Simulation summary

* a-SiO<sub>2</sub> (4.1 OH/nm²), band of the rock of CH3 bonded to Si (the 2nd highest in wavenumber of 3 such; one mode per cell) at the reacting site after the step O-H* + O-SiMe2(NMe2)* → (O)2SiMe2* + HNMe2 (earlier: SiMe2(NMe2)2 binds at O-H and loses NMe2 as HNMe2), 1.5 nm² cell: r2SCAN+rVV10 (remark: such values missed their lab check in r2SCAN+rVV10; one small patch, and a learned potential made the glass; the product may have lower forms) harmonic wavenumber 747 cm-1, harmonic wavenumber with D in place of H 576 cm-1
* Si(001)-2×1 with adsorbed H on all spectator sites, band of the antisymmetric Ge-H stretch of GeH3 bonded to Ge (mixed with the antisymmetric Ge-H stretch of GeH3 bonded to Si; 2 modes per cell) at the reacting site after the step Ge2H6(g) → GeH3* + GeH3* (at the two atoms of one dimer (bare Si and bare Ge)), 2.4 nm² cell: rev-vdW-DF2 (remark: the product may have lower forms) harmonic wavenumber (intensity-weighted mean) 2068 cm-1
* (0001) face of beta-Si<sub>3</sub>N<sub>4</sub> carrying 6.0 NH<sub>2</sub> sites and 6.0 NH sites per nm², band of the antisymmetric Si-C stretch of CH3 bonded to Si (mixed with the rock of CH3 bonded to Si; skeletal bend at Si bonded to two C and two N; the higher in wavenumber of 2 such; one mode per cell) at the reacting site after the step N-H* + SiMe2(NMe2)2 → N-SiMe2(NMe2)* + HNMe2, 1.5 nm² cell: rev-vdW-DF2 (remark: such values missed their lab check in r2SCAN+rVV10; the product may have lower forms) harmonic wavenumber 765 cm-1
* hydroxylated monoclinic HfO<sub>2</sub>(-111) with terminal and bridging OH densities of 2.3 and 2.3 nm⁻² respectively, band of the antisymmetric deformation of CH3 bonded to Al and Hf (the lower in wavenumber of 2 such; one mode per cell) at the reacting site after the step O-H* + AlMe3 → O-AlMe2* + CH4, 1.3 nm² cell: PBEsol (remark: such values missed their lab check in r2SCAN+rVV10; the product may have lower forms) harmonic wavenumber 1329 cm-1
* otherwise H-saturated Ge(110) surface, band of the antisymmetric Ge-B stretch of BH2 bonded to two Ge (mixed with the motion of the slab's own bonds; one mode per cell) at the reacting site after the step B2H6(g) → BH3* + BH3(g) (at two bonded surface atoms (bare Ge and bare Ge)), 1.4 nm² cell: PBEsol (remark: the product may have lower forms) harmonic wavenumber 308 cm-1
* bare ruthenium (0001) substrate, band of the symmetric Ru-Mo stretch of Mo bonded to two Cl and four Ru (mixed with the symmetric Mo-Cl stretch of Cl bonded to Mo and Ru; one mode per cell) at the reacting site after the step MoCl3* → MoCl2* + Cl* (earlier: MoCl5 dissociates at its bond to Cl, then the fragment gives Cl to the face), 1.0 nm² cell: rev-vdW-DF2 (remark: such values missed their lab check in r2SCAN+rVV10; other bonds also changed, which the equation doesn't show; the product may have lower forms) harmonic wavenumber 309 cm-1
* clean Si<sub>0.5</sub>Ge<sub>0.5</sub>(001)-(2×1) surface, band of the bend of SiH bonded to two Ge and Si (mixed with the twist of SiH2 bonded to C and Si; 3 modes per cell) at the reacting site after the step SiH3CH3(g) → SiH2CH3* + H* (at the two atoms of one dimer (bare Si and bare Si)), 2.5 nm² cell: rev-vdW-DF2 (remark: the product may have lower forms) harmonic wavenumber (intensity-weighted mean) 583 cm-1
* OH-terminated α-Al<sub>2</sub>O<sub>3</sub>(0001) with 15.3 bridging OH nm⁻², band of the O-H stretch of hydrogen-bonded OH bonded to two Al (2 modes per cell) at the reacting site before the step O-H* + Ru(EtCp)2 → O-Ru(EtCp)* + EtCpH, 1.4 nm² cell: PBEsol (remark: such values missed their lab check in r2SCAN+rVV10) harmonic wavenumber (intensity-weighted mean) 3402 cm-1